With HSE, we obtain for Mg on Ga's site next to Mg on Ga's site in wurtzite GaN [P63mc] (charge -1, spin 1/2, about Cs symmetry, nucleus: Ga with 4 N at 1.91 to 1.96 Å, 3.7 Å from the atom with the most spin, mean of 2 alike) (remark: the isotropic part lacks core polarization) a gallium-69 contact hyperfine constant of -7.05 MHz and a dipolar hyperfine coupling T(⁶⁹Ga) (A∥ = A<sub>iso</sub> + 2T) of 0.32 MHz.
Calculations on a lithium–calcium defect pair (Li<sub>i</sub>–Ca<sub>Ga</sub>) in β-Ga<sub>2</sub>O<sub>3</sub> (charge +1, spin 1/2, on the Ga site with 6 O at a mean 2.00 Å, about C1 symmetry, nucleus: Ga with 4 O at 1.80 to 1.91 Å, 1.91 Å from the atom with the most spin) with r2SCAN on HSE06 geometries (remark: the isotropic part lacks core polarization; in a test radical the isotropic part was over 25% off the all-electron value) yield a gallium-69 contact hyperfine constant of -72.6 MHz and a dipolar hyperfine coupling T(⁶⁹Ga) (A∥ = A<sub>iso</sub> + 2T) of 1.52 MHz.
Calculations on Sn on Ga's site next to interstitial H in zinc-blende GaAs [F-43m] (charge +1, spin 1/2, about C3v symmetry, nucleus: Ga with 4 As at 2.45 to 2.47 Å, 4.09 Å from the atom with the most spin, mean of 3 alike) with r2SCAN on HSE06 geometries (remark: this charge is never the stable one; the isotropic part lacks core polarization; in a test radical the isotropic part was over 25% off the all-electron value) yield a gallium-69 contact hyperfine constant of 21.3 MHz and a dipolar hyperfine coupling T(⁶⁹Ga) (A∥ = A<sub>iso</sub> + 2T) of 5.94 MHz.
With PBEsol on HSE06 geometries, we obtain for N on P's site next to a vacancy of P in zinc-blende GaP [F-43m] (charge 0, spin 1/2, about C1 symmetry, nucleus: Ga with 1 N at 2.06 Å and 2 P at 2.44 to 2.45 Å, with the most spin) (remark: this charge is never the stable one; the isotropic part lacks core polarization) a gallium-69 contact hyperfine constant of 2004 MHz and a dipolar hyperfine coupling T(⁶⁹Ga) (A∥ = A<sub>iso</sub> + 2T) of 54.4 MHz.